Calculated properties

Within rev-vdW-DF2, an antiparallel bilayer of H-WTe2 on PtS2 in AbC BaB stacking (sites lettered from the bottom, anions in capitals, strained to a common lattice) (remark: not checked against measurements; sensitive to the choice of valence shells) is found to have an energy relative to AbC AcA stacking of 25.25 meV per unit cell and a spacing of the atomic planes bounding the van der Waals gap of 3.161 Å. an antiparallel bilayer of H-WTe2 on SnS2 in AbC CbC stacking (bottom-up stacking notation, uppercase anions, strained into a commensurate 1×1 cell) was studied in rev-vdW-DF2 (remark: not checked against measurements; rough, as the gap is nearly or fully closed; sensitive to the choice of valence shells), where its energy relative to AbC AcA stacking equals 94.77 meV per unit cell and its spacing of the atomic planes bounding the van der Waals gap equals 3.848 Å.